First-principles data

Pb₆STe₂Se₃ (space group C2/m) was studied in HSE06, where its calculated density equals 8.020 g/cm3, its mean distance to the closest neighbouring atom equals 3.072 angstrom, its unit cell dimension a equals 22.96 angstrom, its lattice parameter b equals 4.418 angstrom, its c equals 7.649 angstrom and its lattice parameter β (conventional cell) equals 109.4 deg.
Ca₂Zn₄AlSn₃ (space group C222) was studied in r²SCAN, where its calculated density equals 5.481 g/cm3, its mean distance to the closest neighbouring atom equals 2.706 angstrom, its unit cell dimension a equals 6.182 angstrom, its lattice parameter b equals 11.51 angstrom, its c equals 6.175 angstrom and its mean Al–neighbor distance (8 nearest neighbors) equals 2.876 angstrom.
GaScInN3 (space group Cc) was studied in HSE06, where its calculated density equals 5.488 g/cm3, its mean distance to the closest neighbouring atom equals 2.014 angstrom, its unit cell dimension a equals 5.865 angstrom, its lattice parameter b equals 10.16 angstrom, its c equals 5.884 angstrom and its lattice parameter β (conventional cell) equals 110.4 deg.
HfS₂ (hafnium disulphide) (space group Fd-3m) was studied in r²SCAN, where its calculated density equals 5.848 g/cm3, its mean distance to the closest neighbouring atom equals 2.543 angstrom and its mean Hf–neighbor distance (6 nearest neighbors) equals 2.543 angstrom. In the lab, HfS2 (hexagonal, P-3m1) shows a density of 6.03 g/cm³ (theoretical density).